According to PBEsol+DMFT, Ti2C (space group P-3m1) has a maximum long-time d-shell magnetic moment in the paramagnetic phase of 0.104 Bohr magnetons, a highest instantaneous on-site magnetic moment of the d electrons of 1.561 Bohr magnetons and a quasiparticle mass renormalisation of 1.134.
At the PET-OMat-S (machine-learned potential) level, Au5In (space group R32) shows a bulk modulus B_0 of 116 GPa.
According to r2SCAN meta-GGA, MgCd2Cl6 (space group C2/m) has an electron band mass of 0.43 m_e.
At the SG4 level, SrLa2SnO6 (space group R-3) shows a frequency of the lowest Γ-point optical mode (negative values denote imaginary frequencies) of 114.8 cm⁻¹, an average electronic part of the relative permittivity of 4.320, a direction-averaged n(0) of 2.079 and a birefringence (n_e − n_o) of -0.079.
According to r²SCAN+D3(BJ), Zr3S2Te2Se2 (space group P1) (P1 order with 53% unlike pairs) has a ρ_calc of 5.126 g/cm^3, an average distance from each atom to its closest neighbor of 2.653 Å, a unit cell dimension a of 6.608 Å, a lattice parameter b of 7.478 Å and a lattice parameter c of 9.988 Å.
According to HSEsol, BaMnOsO6 (space group P312) (-4.5% biaxial strain in the (0001) plane) has a calculated VBM–CBM gap of 0.0 eV.
At the rVV10 level, CH3N3O2S (space group P-1) (+3% uniaxial strain along [001], other dimensions held) shows an energy difference ΔE with respect to the unstrained lattice of 0.629 meV atom⁻¹ and a σ (uniaxial, tension positive) of 0.560 GPa.
At the r²SCAN+rVV10+SOC level, VHf2Se6 (space group P-31m) shows a density of states within about 0.2 eV of the Fermi energy of 0.334 states/eV per atom, a largest atomic spin magnetic moment of 1.504 Bohr magnetons and a magnitude of the largest atomic orbital magnetic moment of 0.042 Bohr magnetons.
According to r²SCAN+D3(BJ), ZrSn3S5Te3 (space group P3m1) has a density of states within about 0.4 eV of the Fermi energy of 0.217 states/eV per atom.
At the MVS level, MgMn2SnO6 (space group R3) shows a largest atomic spin magnetic moment of 4.244 Bohr magnetons.
According to SevenNet-l3i5 (machine-learned potential), Fe3Co4Ge2 (space group P-3m1) has a frequency of the lowest Γ-point optical mode (negative values denote imaginary frequencies) of 74.86 cm⁻¹.
According to DFT (PBEsol), NiVF6 (space group R-3) (remark: not the ground state) has a density of states within about 0.2 eV of the Fermi energy of 0.951 states/eV per atom, a spin polarization P close to the Fermi level of 75.80 % and a largest atomic spin magnetic moment of 1.644 Bohr magnetons.
According to DFT (PBEsol), TiNbNi2Cu2 (space group P-3m1) has a ΔE_f of -0.2 eV per atom.
According to PET-OMat-S (machine-learned potential), CeRu2As2 (space group I4/mmm) has a bulk modulus B_0 of 105 GPa.
At the MS2 level, LaTiNbO6 (space group P-31c) shows a calculated direct gap E_g,dir of 3.980 eV.
According to MS2, MnAu2Sn (space group Fm-3m) has a calculated VBM–CBM gap of 0.0 eV.